formula	symmetry	functional	result
LuO3Sc	#156	GGA-PBEsol	density 7.706 g/cm³; mean distance to the nearest neighbour 2.137 Å; lattice constant a 3.453 Å; lattice constant c 5.592 Å; mean distance from the Sc site to its 4 nearest neighbours 2.057 Å
Sn2GeSiTe8	P-42m	LDA	density 6.126 g/cm³; mean distance to the nearest neighbour 2.672 Å; lattice constant a 6.694 Å; lattice constant c 8.221 Å; mean distance from the Te site to its first shell of neighbours 2.944 Å